Simulation summary

Formula & Symmetry & Case & Method & Remark & Result \\
\hline
unsupported 6-cation-layer HfO2 (110) slab cleaved from the tetragonal P42/nmc phase & - & indexed on a 3.6 × 3.6 × 5.2 Å cell, with 2 NH3 taken up on each face per 26 Å² cell & r2SCAN+rVV10 & the same calculation in HSE06 missed its lab check; it may have no barrier to the lower form; sensitive to the arrangement of H; only metastable; the k-mesh can miss a band edge & E_vac − E_VBM(bulk) averaged over both surfaces 5.53 eV \\
monoclinic ZrO2 & P21/c & pair made of a F-for-O substitution and a Ga-for-Zr substitution, in its lowest form at each charge & r2SCAN & not checked against measurements & relaxation volume of the defect with charge 0 -0.8 Å^3; rate of change of formation energy with (001) in-plane biaxial tensile strain at charge 0 95 meV/%; formation energy change per unit tensile strain under [100] uniaxial stress, defect charge 0 2 meV/% \\